DFT results

A surface Si atom (bonded to 4 Ni and Si, and to C of the adsorbate; 0.1 Å above the adsorbate-free surface's top heavy atom) beside intact adsorbed Pt(MeCp)Me3 on pristine (010) facet of Pnma NiSi (smallest lattice constant b) (θ = 0.89 nm⁻²) was studied in PBEsol ΔSCF on r2SCAN+rVV10 geometries (remark: its lab check passed, but had no case like this; the thin slab distorts; the surface is metastable, as it has a lower form; partly dissociated, with a bond stretched by over 18%; at best metastable, as a reacted form is lower), where its core-level Si 2p3/2 binding energy (from the Fermi level, calibrated to one measured line) equals 99.65 eV and its core-level Si 2p3/2 binding-energy shift (relative to the substrate's own line) equals -0.11 eV. Within r2SCAN+rVV10, a wurtzite AlN(0001) capacitor with short-circuited Pd(110) electrodes (8 cation planes thick, fcc Pd strained to fit the film, abrupt single-domain model, at the interface that the polarization points away from) (remark: not checked against measurements) is found to have a distance from the film's outermost cations to the electrode's first plane of 2.42 Å, a buckling of the electrode's first plane of 0.22 Å, a Bader charge of the nearer half of the electrode of 1.66 e/nm², a mean Bader charge of the film's outermost N of -2.00 e and a greatest height of the film's N beyond its outermost cations of 0.53 Å. An O atom (bonded to 1 In and 2 Ga; to 1 In, 2 Ga and 1 Zn without the defect; 2.92 Å from the defect) at interstitial H (charge -1; as H on metal; nearest metals Zn at 1.6 Å, Ga at 2.4 Å, Ga at 2.6 Å, Zn at 3.3 Å and Zn at 3.4 Å) in InGaZnO4 quenched into the amorphous state at 270 K ps⁻¹ was studied in LAK on r2SCAN geometries (remark: such values missed their lab check; a learned potential made the glass; usually not the lowest form at this charge; includes a lasting rearrangement of the glass), where its quadrupole coupling C_Q of ¹⁷O equals 5.36 MHz. the gas-phase dissociation V(OMe) → V + OCH3 was studied in PBE0-D3(BJ)//ωB97X-D3(BJ) (remark: not checked against measurements; a ground state's spin is unsure), where its bond dissociation energy at 0 K equals 4.13 eV. Within r2SCAN on r2SCAN+rVV10 geometries, a surface O atom (bonded to Si, and to Zr of the adsorbate; 0.4 Å below the adsorbate-free surface's top heavy atom) beside the adsorbed product of the step O-Zr(NMe2)3* + H2O → O-Zr(NMe2)2(OH)* + HNMe2 (earlier: Zr(NMe2)4 binds at O-H and loses NMe2 as HNMe2) on α-cristobalite SiO2(101) with 4.9 single silanols per nm² (coverage 0.61 per nm²) (remark: the product may have lower forms) is found to have a Bader charge of O (ground state) of -1.47 e and a Bader charge of O (with the core hole, counting its charge) of -0.84 e. Within LAK on r2SCAN geometries, a Zn atom (bonded to 4 O; 3.54 Å from the defect) at an O vacancy holding one H (charge -1; as H on metal; the missing O was bonded to 1 Ga and 2 Zn; nearest metals In at 1.6 Å, In at 1.8 Å, Zn at 1.9 Å, Zn at 3.5 Å and In at 3.6 Å) in amorphous oxide with a metal composition of In:Ga:Zn = 5:1:3 (remark: such values missed their lab check; a learned potential made the glass; it may ionize in a larger cell; metals trap two of the electrons, and in HSE06 such forms are almost never as stable as charge +1) is found to have a quadrupole coupling C_Q of ⁶⁷Zn of 28.4 MHz. a free-standing (001) film of 8 cation layers cut from monoclinic (P21/c) HfO2 (in-plane lattice relaxed, with areas as cut, bare) was studied in one-shot HSE06 on r2SCAN+rVV10 orbitals and geometries (remark: this method missed its lab check; the k-mesh can miss a band edge), where its ionisation energy (from the bulk band edge, mean of both faces) equals 8.67 eV. Within r²SCAN, interstitial B at the coincidence interface of C54 TiSi2(001) with bcc Ta(110) (one solute atom per 1.18 nm², matched at 6:15 surface cells, rotated by 10.7°, Ta strained by 1.6% and 0.2%, with a the shortest axis and c the longest) (remark: this method missed its lab check; an idealized interface, with no sites tried inside the Ta; the conductor would break within itself first) is found to have a Rice-Wang change in the work of separation per solute atom (negative if embrittling) (solute on the Ta fracture surface) of -0.07 eV and a change in the work of separation per area (solute on the Ta fracture surface) of -0.01 J/m². Within r2SCAN+rVV10, the reaction C2H3O2* + H2O → AcOH + OH* at a full inhibitor layer of acetic acid (bound by AcOH → C2H3O2* + ½ H2; 7.4 per nm²) on W(110) (clean surface) (1.48 nm² periodic slab model) (remark: an unconfirmed saddle) is found to have a lower bound on the transition state's imaginary frequency of 181 cm-1 and a zero-point correction to the transition-state energy (relative to the separated reactants) of 0.12 eV. the vapor-phase conversion of HfF4 and AlH3 into HfHF3 and AlH2F by exchange of ligands was studied in collision-limit rate theory on r2SCAN-D4//ωB97X-D3(BJ) (remark: not checked against measurements; no saddle was found, and the real rate may be far lower; the pair may be trapped as a complex), where its log10 of an upper bound on the rate constant in cm³ molecule⁻¹ s⁻¹ (100 °C, high-pressure limit) equals -12.5, its log10 of an upper bound on the rate constant in cm³ molecule⁻¹ s⁻¹ (200 °C, high-pressure limit) equals -11.5, its log10 of an upper bound on the rate constant in cm³ molecule⁻¹ s⁻¹ (300 °C, high-pressure limit) equals -10.9 and its log10 of an upper bound on the rate constant in cm³ molecule⁻¹ s⁻¹ (400 °C, high-pressure limit) equals -10.5. Within PBEsol + a wind-force scattering model, the hop of a host Si atom into an adjacent Si vacancy in pentamolybdenum trisilicide (I4/mcm) (Si(8h) → Si(4a) jump, length 3.79 Å, vector (-0.17, -0.33, 0.25) in fractional coordinates) (remark: the same calculation in r2SCAN missed its lab check; its sign is often wrong in transition metals) is found to have an electron-wind coefficient K, the wind's effective charge times the resistivity (negative if pushed along the electron flow) (current along the jump) of 116 μΩ cm. gaseous ZrF2Cl⁻ (singlet, anion of: chlorodifluorozirconium) was studied in ωB97X-D3(BJ), where its zero-point energy equals 0.115 eV. Within r2SCAN+rVV10, the ligand transfer F* + Hhfac → hfac* + HF, which hands hfac to a top Al atom (originally bonded to 3 O and 3 F) on fluorinated α-Al2O3(0001), θ(F) = 15.3 nm⁻² (in-plane supercell area: 1.37 nm2) (remark: not checked against measurements) is found to have an adsorption energy before reaction (negative if bound) of -0.53 eV and a reaction energy (from the separated reactants to the separated products, in the surface's lowest form found) of 1.67 eV. Within scalar-relativistic Hartree-Fock, a pair of neutral Ne and P atoms in vacuum (energies in the center-of-mass system, collision at zero impact parameter, lowest state found) (remark: not checked against measurements) is found to have a distance of closest approach (at 1000 eV) of 0.350 Å and a distance of closest approach (at 3000 eV) of 0.2148 Å. the wet-chemical oxidation of silicon by an aqueous HF/H2O2 mixture as modeled at the Si-Si bond of the Si(OH)3-SiH3 cluster (3 further explicit waters, etchant at 1 mol/L, its parts already together, an alternative to the lowest path found, multistep oxidation) was studied in r2SCAN-D4/SMD//B3LYP-D4 (remark: this method missed its lab check), where its Gibbs energy barrier at 25 °C (largest rise from the reactants or any minimum reached first) equals 54.5 kJ/mol. Within PBEsol ΔSCF on r2SCAN+rVV10 geometries, an F atom (bonded to W, and to Mg of the surface; one of 4 alike) of intact adsorbed WF6 on bare MgO(100) (coverage 0.71 per nm²) (remark: its lab check passed, but had no case like this; a bond of the surface opens; less sure, as electrons probably drifted into a level that the hole pulls down) is found to have a core-level F 1s binding energy (from the vacuum level of the adsorbate-free surface, calibrated to one measured line) of 690.47 eV.